Simulation summary

Ti2Nb3Pt3B in P63/mcm by r²SCAN -> volume 15.4 Å³ per atom
Cu1 K1 S1 in P6_3/mmc, #194 by r²SCAN+rVV10 -> volume 21.1 Å³ per atom
N1 S1 Ta1 in P6_3mc, #186 by r²SCAN+rVV10 -> volume 16.6 Å³ per atom
Lu1 O2 Tl1 in R-3m, #166 by r²SCANh -> volume 16.1 Å³ per atom
K1 Na1 S1 in Pnma, #62 by HSEsol -> volume 24.4 Å³ per atom
Br1 Cl4 Sb1 in P1, #1 by r²SCAN+D4 -> volume 32.9 Å³ per atom
Be5 Zn1 Zr3 in Cm, #8 by r²SCAN -> volume 14.2 Å³ per atom
Gd10Mg4Zn5 in I4/m by r²SCAN -> volume 25.8 Å³ per atom
Be3 Co4 P1 in P1, #1 by r²SCAN -> volume 9.3 Å³ per atom
Li2 Mn1 Te2 in Ibam, #72 by r²SCAN+rVV10 -> volume 23.9 Å³ per atom
Pd1 Pt2 Si1 in Pnma, #62 by GGA-PBE -> volume 15.0 Å³ per atom
I4 Na1 Tl1 in F222, #22 by GGA-PBE -> volume 97.4 Å³ per atom
LaMnFeGe2 in Cmme by r²SCAN -> volume 19.0 Å³ per atom
RbOH·H2O in Cmc2_1, #36 by rev-vdW-DF2 -> volume 11.6 Å³ per atom
Cd2 Li1 Nd1 in Fm-3m, #225 by r²SCAN -> volume 23.9 Å³ per atom
Mn1 O4 Tc2 in Fd-3m, #227 by r²SCAN+U -> volume 11.7 Å³ per atom